Calculated properties

formula; symmetry; case; theory; remark; result
C6H9BrN2S2; C2/c; -; r2SCAN+D3(BJ); doubtful; directionally averaged hole effective mass (harmonic mean) 7.226 mₑ
AgSc4AlSe8 (silver scandium aluminum selenide); P-42m; [100] axis strained uniaxially by -1.2%; DFT-PBEsol; -; "directionally averaged hole effective mass (harmonic mean) 0.968 mₑ; energy difference ΔE with respect to the unstrained lattice 0.173 meV/atom; uniaxial stress (tension positive) -0.157 GPa"
RaAgSF; P4/nmm; -; WC; -; directionally averaged hole effective mass (harmonic mean) 0.673 mₑ
Ba5N2SeS; Cm; -; DFT-r2SCAN; doubtful: two programs disagree under PBEsol; directionally averaged hole effective mass (harmonic mean) 1.138 mₑ
C16H11N3; P-1; pressure: 1 GPa; DFT-r2SCAN; -; directionally averaged hole effective mass (harmonic mean) 2.067 mₑ
Sc2In2P3F3; C2; [010] axis strained uniaxially by +3%; DFT-PBEsol; -; "directionally averaged hole effective mass (harmonic mean) 1.182 mₑ; energy difference ΔE with respect to the unstrained lattice 1.975 meV/atom; uniaxial stress (tension positive) 1.157 GPa"
Mg4Zn3O7 (magnesium zinc oxide); R-3m; pressure: 4 GPa; DFT-r2SCAN; -; directionally averaged hole effective mass (harmonic mean) 1.245 mₑ
BAlN2; Pca2_1; biaxially strained by -1.5% in the (001) plane; DFT-PBEsol; -; "directionally averaged hole effective mass (harmonic mean) 0.673 mₑ; energy difference ΔE with respect to the unstrained lattice 7.066 meV/atom; mean in-plane normal stress in the tension-positive convention -9.675 GPa"
SO3; P2_1/c; strained +6.75% in shear between [001] and [010]; DFT (LDA); -; directionally averaged hole effective mass (harmonic mean) 3.593 mₑ
CdZnSnO4; P2/m; -; HLE16; -; "directionally averaged hole effective mass (harmonic mean) 1.969 mₑ; 50th-percentile optical transition energy 8.760 eV"
Hf2ZrSnO8; I-42m; -; DFT-r2SCAN; -; directionally averaged hole effective mass (harmonic mean) 1.568 mₑ
TaNbI6Br2; C2; [010] axis strained uniaxially by -0.75%; rVV10; doubtful: the gap is so narrow that the bands may be inverted; directionally averaged hole effective mass (harmonic mean) 0.687 mₑ
SiP2O7; P6_3/m; -; WC; -; directionally averaged hole effective mass (harmonic mean) 1.811 mₑ
FrLiHgS2 (francium lithium mercury sulfide); I-4m2; in the FrLiHgSe2 lattice; DFT-r2SCAN; -; "directionally averaged hole effective mass (harmonic mean) 0.859 mₑ; 50th-percentile optical transition energy 5.671 eV"
PbHgS2 (lead mercury sulfide); P3m1; pressure: 2 GPa; GLLB-SC; -; directionally averaged hole effective mass (harmonic mean) 0.722 mₑ
InGaPAs; Pmm2; biaxially strained by -1.6% in the (001) plane; DFT-r2SCAN; -; "directionally averaged hole effective mass (harmonic mean) 0.142 mₑ; energy difference ΔE with respect to the unstrained lattice 4.333 meV/atom; mean in-plane normal stress in the tension-positive convention -1.792 GPa"
CaZnO2; Pmmn; -; mBJ; doubtful; directionally averaged hole effective mass (harmonic mean) 1.006 mₑ
BaAu2GeS2Se2; P2_12_12; in the SrAu2GeS2Se2 lattice; DFT-PBEsol; -; directionally averaged hole effective mass (harmonic mean) 0.444 mₑ
Rb2MgBr2Cl2; I4/mmm; in the Cs2MgBr2Cl2 lattice; DFT-r2SCAN; -; directionally averaged hole effective mass (harmonic mean) 2.415 mₑ
wurtzite-kesterite Ag2ZnSiS4; -; -; N12; -; directionally averaged hole effective mass (harmonic mean) 0.980 mₑ
Ag3AsSe3; R3c; -1.5% biaxial strain in the (0001) plane; mBJ; -; directionally averaged hole effective mass (harmonic mean) 0.460 mₑ
Ag2CaI4 (silver calcium iodide); C2/m; -; vdW-DF; -; directionally averaged hole effective mass (harmonic mean) 0.660 mₑ
C6H14P4O4Te2; P-1; biaxially strained by +2.4% in the (001) plane; DFT (LDA); -; directionally averaged hole effective mass (harmonic mean) 2.317 mₑ
C2H12B2N2; P2_1/c; -; optB88-vdW; -; directionally averaged hole effective mass (harmonic mean) 2.049 mₑ
SrBi2TiO6 (strontium bismuth titanium oxide); R3; pressure: 3 GPa; DFT-PBEsol; -; directionally averaged hole effective mass (harmonic mean) 2.348 mₑ
PbH3BrClF; Pnma; pressure: 2 GPa; WC; -; directionally averaged hole effective mass (harmonic mean) 2.242 mₑ
CdZrN2; P3m1; -; DFT-PBEsol; -; "directionally averaged hole effective mass (harmonic mean) 0.415 mₑ; Voigt–Reuss–Hill shear modulus 58.35 GPa; E_Hill 157.6 GPa; second-order elastic constant C11 315.8 GPa; second-order elastic constant C12 114.6 GPa"
HfS3 (hafnium sulfide); P2_1/m; [100] axis strained uniaxially by -1.5%; GLLB-SC; -; directionally averaged hole effective mass (harmonic mean) 0.760 mₑ
Ba2MoO5; I4mm; -; TPSS; doubtful; directionally averaged hole effective mass (harmonic mean) 4.254 mₑ
SnPtS3Se; Pm; -; DFT-r2SCAN; -; "directionally averaged hole effective mass (harmonic mean) 0.635 mₑ; 50th-percentile optical transition energy 3.806 eV"
Zn5HgSSe5; R3; -; DFT-PBEsol; -; directionally averaged hole effective mass (harmonic mean) 0.222 mₑ
PdTe2Br6; P-1; -; r2SCAN+D3(BJ); doubtful; directionally averaged hole effective mass (harmonic mean) 1.744 mₑ